DFT results

BaRh₂B₂ (I4/mmm, tetragonal)
functional: MS2
remark: doubtful: it includes the strain energy of another functional's geometry
formation energy per atom: -0.36 eV/atom